Relaxed structures from a DFT study of HfN (Fm-3m); in shear on (111) along [11-2]

They can include metastable forms, forms that only their symmetry keeps from distorting, and reference structures, such as a clean host or a free molecule. Many lattices were held, and may come from another functional.

The crystal (HfN), relaxed in r2SCAN with its shear strain held at 1.4% and its other strains free:
{"group": "C2/m", "cell": {"a": 5.517, "b": 3.19, "c": 3.222, "beta": 125.35}, "sites": [["Hf", "2a", 0, 0, 0], ["N", "2d", 0, 0.5, 0.5]]}

The crystal (HfN), relaxed in r2SCAN with its shear strain held at 3.5% and its other strains free:
{"group": "C2/m", "cell": {"a": 5.491, "b": 3.178, "c": 3.261, "beta": 125.55}, "sites": [["Hf", "2a", 0, 0, 0], ["N", "2d", 0, 0.5, 0.5]]}

The crystal (HfN), relaxed in r2SCAN with its shear strain held at 7% and its other strains free:
{"group": "C2/m", "cell": {"a": 5.458, "b": 3.159, "c": 3.33, "beta": 126.01}, "sites": [["Hf", "2a", 0, 0, 0], ["N", "2d", 0, 0.5, 0.5]]}

The crystal (HfN), relaxed in r2SCAN with its shear strain held at 10.5% and its other strains free:
{"group": "C2/m", "cell": {"a": 5.444, "b": 3.138, "c": 3.405, "beta": 126.69}, "sites": [["Hf", "2a", 0, 0, 0], ["N", "2d", 0, 0.5, 0.5]]}

The crystal (HfN), relaxed in r2SCAN with its shear strain held at 14% and its other strains free:
{"group": "C2/m", "cell": {"a": 5.446, "b": 3.12, "c": 3.486, "beta": 127.51}, "sites": [["Hf", "2a", 0, 0, 0], ["N", "2d", 0, 0.5, 0.5]]}

The crystal (HfN), relaxed in r2SCAN with its shear strain held at 17.5% and its other strains free:
{"group": "C2/m", "cell": {"a": 5.462, "b": 3.102, "c": 3.571, "beta": 128.43}, "sites": [["Hf", "2a", 0, 0, 0], ["N", "2d", 0, 0.5, 0.5]]}

The crystal (HfN), relaxed in r2SCAN with its shear strain held at 21% and its other strains free:
{"group": "C2/m", "cell": {"a": 5.496, "b": 3.087, "c": 3.661, "beta": 129.48}, "sites": [["Hf", "2a", 0, 0, 0], ["N", "2d", 0, 0.5, 0.5]]}

The crystal (HfN), relaxed in r2SCAN with its shear strain held at 24.5% and its other strains free:
{"group": "C2/m", "cell": {"a": 5.541, "b": 3.072, "c": 3.755, "beta": 130.55}, "sites": [["Hf", "2a", 0, 0, 0], ["N", "2d", 0, 0.5, 0.5]]}

The crystal (HfN), relaxed in r2SCAN with its shear strain held at 28% and its other strains free:
{"group": "C2/m", "cell": {"a": 5.597, "b": 3.056, "c": 3.852, "beta": 131.63}, "sites": [["Hf", "2a", 0, 0, 0], ["N", "2d", 0, 0.5, 0.5]]}

The crystal (HfN), relaxed in r2SCAN with its shear strain held at 31.5% and its other strains free:
{"group": "C2/m", "cell": {"a": 5.67, "b": 3.042, "c": 3.953, "beta": 132.81}, "sites": [["Hf", "2a", 0, 0, 0], ["N", "2d", 0, 0.5, 0.5]]}

The crystal (HfN), relaxed in r2SCAN with its shear strain held at 35% and its other strains free:
{"group": "C2/m", "cell": {"a": 5.76, "b": 3.03, "c": 4.056, "beta": 134.08}, "sites": [["Hf", "2a", 0, 0, 0], ["N", "2d", 0, 0.5, 0.5]]}

The crystal (HfN), relaxed in r2SCAN with its shear strain held at 38.5% and its other strains free:
{"group": "C2/m", "cell": {"a": 5.84, "b": 3.025, "c": 4.117, "beta": 134.54}, "sites": [["Hf", "2a", 0, 0, 0], ["N", "2c", 0, 0, 0.5]]}

The crystal (HfN), relaxed in r2SCAN with its shear strain held at 42% and its other strains free:
{"group": "C2/m", "cell": {"a": 5.848, "b": 3.027, "c": 4.099, "beta": 133.12}, "sites": [["Hf", "2a", 0, 0, 0], ["N", "2c", 0, 0, 0.5]]}

The crystal (HfN), relaxed in r2SCAN with its shear strain held at 49% and its other strains free:
{"group": "C2/m", "cell": {"a": 5.817, "b": 3.063, "c": 4.064, "beta": 129.74}, "sites": [["Hf", "2a", 0, 0, 0], ["N", "2c", 0, 0, 0.5]]}

The crystal (HfN), relaxed in r2SCAN with its shear strain held at 45.5% and its other strains free:
{"group": "C2/m", "cell": {"a": 5.836, "b": 3.041, "c": 4.08, "beta": 131.49}, "sites": [["Hf", "2a", 0, 0, 0], ["N", "2c", 0, 0, 0.5]]}

The crystal (HfN), relaxed in PBEsol with its shear strain held at 1.4% and its other strains free:
{"group": "C2/m", "cell": {"a": 5.494, "b": 3.176, "c": 3.209, "beta": 125.33}, "sites": [["Hf", "2a", 0, 0, 0], ["N", "2d", 0, 0.5, 0.5]]}

The crystal (HfN), relaxed in PBEsol with its shear strain held at 3.5% and its other strains free:
{"group": "C2/m", "cell": {"a": 5.468, "b": 3.162, "c": 3.248, "beta": 125.51}, "sites": [["Hf", "2a", 0, 0, 0], ["N", "2d", 0, 0.5, 0.5]]}

The crystal (HfN), relaxed in PBEsol with its shear strain held at 7% and its other strains free:
{"group": "C2/m", "cell": {"a": 5.438, "b": 3.139, "c": 3.318, "beta": 125.99}, "sites": [["Hf", "2a", 0, 0, 0], ["N", "2d", 0, 0.5, 0.5]]}

The crystal (HfN), relaxed in PBEsol with its shear strain held at 10.5% and its other strains free:
{"group": "C2/m", "cell": {"a": 5.424, "b": 3.118, "c": 3.394, "beta": 126.65}, "sites": [["Hf", "2a", 0, 0, 0], ["N", "2d", 0, 0.5, 0.5]]}

The crystal (HfN), relaxed in PBEsol with its shear strain held at 14% and its other strains free:
{"group": "C2/m", "cell": {"a": 5.427, "b": 3.097, "c": 3.475, "beta": 127.45}, "sites": [["Hf", "2a", 0, 0, 0], ["N", "2d", 0, 0.5, 0.5]]}

The crystal (HfN), relaxed in PBEsol with its shear strain held at 17.5% and its other strains free:
{"group": "C2/m", "cell": {"a": 5.443, "b": 3.078, "c": 3.56, "beta": 128.37}, "sites": [["Hf", "2a", 0, 0, 0], ["N", "2d", 0, 0.5, 0.5]]}

The crystal (HfN), relaxed in PBEsol with its shear strain held at 21% and its other strains free:
{"group": "C2/m", "cell": {"a": 5.477, "b": 3.061, "c": 3.65, "beta": 129.42}, "sites": [["Hf", "2a", 0, 0, 0], ["N", "2d", 0, 0.5, 0.5]]}

The crystal (HfN), relaxed in PBEsol with its shear strain held at 24.5% and its other strains free:
{"group": "C2/m", "cell": {"a": 5.526, "b": 3.047, "c": 3.743, "beta": 130.56}, "sites": [["Hf", "2a", 0, 0, 0], ["N", "2d", 0, 0.5, 0.5]]}

The crystal (HfN), relaxed in PBEsol with its shear strain held at 28% and its other strains free:
{"group": "C2/m", "cell": {"a": 5.579, "b": 3.031, "c": 3.84, "beta": 131.61}, "sites": [["Hf", "2a", 0, 0, 0], ["N", "2d", 0, 0.5, 0.5]]}

The crystal (HfN), relaxed in PBEsol with its shear strain held at 31.5% and its other strains free:
{"group": "C2/m", "cell": {"a": 5.646, "b": 3.018, "c": 3.938, "beta": 132.75}, "sites": [["Hf", "2a", 0, 0, 0], ["N", "2d", 0, 0.5, 0.5]]}

The crystal (HfN), relaxed in PBEsol with its shear strain held at 35% and its other strains free:
{"group": "C2/m", "cell": {"a": 5.735, "b": 3.009, "c": 4.04, "beta": 134.03}, "sites": [["Hf", "2a", 0, 0, 0], ["N", "2d", 0, 0.5, 0.5]]}

The crystal (HfN), relaxed in PBEsol with its shear strain held at 38.5% and its other strains free:
{"group": "C2/m", "cell": {"a": 5.816, "b": 3.005, "c": 4.102, "beta": 134.52}, "sites": [["Hf", "2a", 0, 0, 0], ["N", "2c", 0, 0, 0.5]]}

The crystal (HfN), relaxed in PBEsol with its shear strain held at 45.5% and its other strains free:
{"group": "C2/m", "cell": {"a": 5.81, "b": 3.019, "c": 4.066, "beta": 131.42}, "sites": [["Hf", "2a", 0, 0, 0], ["N", "2c", 0, 0, 0.5]]}

The crystal (HfN), relaxed in PBEsol with its shear strain held at 49% and its other strains free:
{"group": "C2/m", "cell": {"a": 5.77, "b": 3.04, "c": 4.052, "beta": 129.41}, "sites": [["Hf", "2a", 0, 0, 0], ["N", "2c", 0, 0, 0.5]]}

The crystal (HfN), relaxed in PBEsol with its shear strain held at 42% and its other strains free:
{"group": "C2/m", "cell": {"a": 5.811, "b": 3.008, "c": 4.083, "beta": 132.95}, "sites": [["Hf", "2a", 0, 0, 0], ["N", "2c", 0, 0, 0.5]]}

The crystal (HfN), relaxed in RPBE with its shear strain held at 1.4% and its other strains free:
{"group": "C2/m", "cell": {"a": 5.579, "b": 3.226, "c": 3.258, "beta": 125.35}, "sites": [["Hf", "2a", 0, 0, 0], ["N", "2d", 0, 0.5, 0.5]]}

The crystal (HfN), relaxed in RPBE with its shear strain held at 3.5% and its other strains free:
{"group": "C2/m", "cell": {"a": 5.552, "b": 3.214, "c": 3.297, "beta": 125.54}, "sites": [["Hf", "2a", 0, 0, 0], ["N", "2d", 0, 0.5, 0.5]]}

The crystal (HfN), relaxed in RPBE with its shear strain held at 7% and its other strains free:
{"group": "C2/m", "cell": {"a": 5.52, "b": 3.194, "c": 3.368, "beta": 126.02}, "sites": [["Hf", "2a", 0, 0, 0], ["N", "2d", 0, 0.5, 0.5]]}

The crystal (HfN), relaxed in RPBE with its shear strain held at 10.5% and its other strains free:
{"group": "C2/m", "cell": {"a": 5.507, "b": 3.175, "c": 3.444, "beta": 126.72}, "sites": [["Hf", "2a", 0, 0, 0], ["N", "2d", 0, 0.5, 0.5]]}

The crystal (HfN), relaxed in RPBE with its shear strain held at 14% and its other strains free:
{"group": "C2/m", "cell": {"a": 5.511, "b": 3.157, "c": 3.526, "beta": 127.56}, "sites": [["Hf", "2a", 0, 0, 0], ["N", "2d", 0, 0.5, 0.5]]}

The crystal (HfN), relaxed in RPBE with its shear strain held at 17.5% and its other strains free:
{"group": "C2/m", "cell": {"a": 5.526, "b": 3.142, "c": 3.612, "beta": 128.45}, "sites": [["Hf", "2a", 0, 0, 0], ["N", "2d", 0, 0.5, 0.5]]}

The crystal (HfN), relaxed in RPBE with its shear strain held at 21% and its other strains free:
{"group": "C2/m", "cell": {"a": 5.56, "b": 3.13, "c": 3.702, "beta": 129.52}, "sites": [["Hf", "2a", 0, 0, 0], ["N", "2d", 0, 0.5, 0.5]]}

The crystal (HfN), relaxed in RPBE with its shear strain held at 24.5% and its other strains free:
{"group": "C2/m", "cell": {"a": 5.604, "b": 3.119, "c": 3.797, "beta": 130.58}, "sites": [["Hf", "2a", 0, 0, 0], ["N", "2d", 0, 0.5, 0.5]]}

The crystal (HfN), relaxed in RPBE with its shear strain held at 28% and its other strains free:
{"group": "C2/m", "cell": {"a": 5.659, "b": 3.107, "c": 3.894, "beta": 131.67}, "sites": [["Hf", "2a", 0, 0, 0], ["N", "2d", 0, 0.5, 0.5]]}

The crystal (HfN), relaxed in RPBE with its shear strain held at 31.5% and its other strains free:
{"group": "C2/m", "cell": {"a": 5.734, "b": 3.098, "c": 3.996, "beta": 132.85}, "sites": [["Hf", "2a", 0, 0, 0], ["N", "2d", 0, 0.5, 0.5]]}

The crystal (HfN), relaxed in RPBE with its shear strain held at 35% and its other strains free:
{"group": "C2/m", "cell": {"a": 5.817, "b": 3.09, "c": 4.098, "beta": 134.05}, "sites": [["Hf", "2a", 0, 0, 0], ["N", "2d", 0, 0.5, 0.5]]}

The crystal (HfN), relaxed in RPBE with its shear strain held at 42% and its other strains free:
{"group": "C2/m", "cell": {"a": 5.892, "b": 3.092, "c": 4.141, "beta": 132.9}, "sites": [["Hf", "2a", 0, 0, 0], ["N", "2c", 0, 0, 0.5]]}

The crystal (HfN), relaxed in RPBE with its shear strain held at 45.5% and its other strains free:
{"group": "C2/m", "cell": {"a": 5.877, "b": 3.107, "c": 4.125, "beta": 131.19}, "sites": [["Hf", "2a", 0, 0, 0], ["N", "2c", 0, 0, 0.5]]}

The crystal (HfN), relaxed in RPBE with its shear strain held at 38.5% and its other strains free:
{"group": "C2/m", "cell": {"a": 5.894, "b": 3.086, "c": 4.16, "beta": 134.45}, "sites": [["Hf", "2a", 0, 0, 0], ["N", "2c", 0, 0, 0.5]]}
